Calculated properties

| compound | functional | remark | harmonic Gibbs free energy of adsorption at 10 Pa and 200 °C [eV] | harmonic Gibbs free energy of adsorption at 10 Pa and 300 °C [eV] | harmonic Gibbs free energy of adsorption at 10 Pa and 400 °C [eV] |
|---|---|---|---|---|---|
| AlH2Cp adsorbed on Al-terminated NiAl(100) | RPBE//rev-vdW-DF2 | the same calculation in rev-vdW-DF2 missed its lab check on binding energies; an adsorbate's ring lies on the surface, and has nearly left its metal | -0.58 | -0.25 | 0.07 |
| AlHBr$_2$ on Al-terminated D0₂₃-ZrAl$_3$(110) | rev-vdW-DF2 | this method missed its lab check on binding energies | -1.01 | -0.75 | -0.48 |